Simulation summary

Q: What does RPBE ΔSCF on r2SCAN+rVV10 geometries give for a surface Cu atom (bonded to 9 Cu, and to Br and Sn of the adsorbate; level with the adsorbate-free surface's top heavy atom; one of 2 alike) beside reacted SnBr4 (split into Br2Sn (on Cu) and 2 × Br (on Cu)) on bare Cu(111) surface (adsorption density 1.14 nm⁻²) (remark: its lab check passed, but had no case like this; other products may be lower)?
A: The E$_{B}$(Cu 2p3/2) (E$_{F}$ = 0, calibrated to one experimental line) is 932.78 eV and the copper 2p3/2 core-electron binding energy shift (ΔCEBE) from the same level in the substrate is -0.03 eV.